Task: estimate the r2SCAN+rVV10 result for thiophene adsorbed on bare Mo(110) (coverage 0.89 per nm², intact) (remark: at best metastable, as a reacted form is lower in r2SCAN+rVV10).
Answer: shortest S-Mo bond length between adsorbate and surface 2.46 angstrom, shortest C-Mo bond length between adsorbate and surface 2.15 angstrom, largest change in S-C bond length on adsorption 0.146 angstrom, largest Δd(C-C) on adsorption 0.103 angstrom and largest change in C-H bond length on adsorption 0.024 angstrom